Calculated properties

At the r2SCAN+rVV10 level, TiAg2Te3 (#11) shows a mean Ag Bader volume of 20.6 Å^3, a mean Ti Bader volume of 11.6 Å^3 and a mean Te Bader volume of 36.4 Å^3.
According to DFT-r2SCAN, Sc4Rh2In5 (P2/m) has an electron occupation of the 3d subshell per scandium atom of 1.8, a scandium 3d band centre (filled states only, Fermi level at zero) of -2.00 eV, an electron occupation of the 4d subshell per rhodium atom of 8.4, a rhodium 4d band centre (filled states only, Fermi level at zero) of -2.73 eV, an electron occupation of the 5s subshell per indium atom of 1.2 and an indium 5s band centre (filled states only, Fermi level at zero) of -5.61 eV.
At the DFT-r2SCAN level, Ga6Sc2La (#191) shows a stiffness matrix element C11 of 185 GPa, a stiffness matrix element C12 of 62.6 GPa, a stiffness matrix element C13 of 33.6 GPa, a stiffness matrix element C33 of 112 GPa and a stiffness matrix element C44 of 41.9 GPa.
At the r2SCAN+rVV10 level, HfCuSr2Se5 (#36) shows a Fermi-level density of states g(EF) in the presence of SOC of 0.36 per eV per atom.